First-principles data

product complex for the gas-phase abstraction reaction MoOCl4 + GeH3 → MoOCl3 + GeH3Cl, doublet by ωB97X-D3(BJ) -> Mo-Cl internuclear distance for the bond broken in going from reactants to products 2.61 Å, MBO of the Mo–Cl bond that breaks in the reaction 0.43, d(Ge–Cl) for the bond formed by the reaction 2.21 Å, MBO(Ge–Cl) for the bond formed during the reaction 0.79
product complex for the gas-phase abstraction reaction MoCl5 + GeH3 → MoCl4 + GeH3Cl, triplet by ωB97X-D3(BJ) -> Mo-Cl internuclear distance for the bond broken in going from reactants to products 2.66 Å, MBO of the Mo–Cl bond that breaks in the reaction 0.38, d(Ge–Cl) for the bond formed by the reaction 2.20 Å, MBO(Ge–Cl) for the bond formed during the reaction 0.82
TS of the ligand exchange MoO2Cl2(g) + BBr3(g) → MoO2BrCl(g) + BBr2Cl(g), singlet path, step 2 of 2 by ωB97X-D3(BJ) -> Mo-Cl internuclear distance for the bond broken in going from reactants to products 2.75 Å, MBO of the Mo–Cl bond that breaks in the reaction 0.38, B-Br internuclear distance for the bond broken in going from reactants to products 2.34 Å, MBO of the B–Br bond that breaks in the reaction 0.52, d(Mo–Br) for the bond formed by the reaction 2.50 Å, MBO(Mo–Br) for the bond formed during the reaction 0.80
MoO(CH3O)2Cl2 + CH3OH → MoO(CH3O)3Cl + HCl TS (protolysis, gas phase), singlet path by ωB97X-D3(BJ) -> breaking Mo–Cl bond length 3.12 Å, Mayer bond order for the Mo-Cl bond being cleaved 0.30, breaking H–O bond length 1.33 Å, Mayer bond order for the H-O bond being cleaved 0.27, r(Mo–O) for the bond being formed 2.00 Å, MBO(Mo···O) for the bond being formed 0.66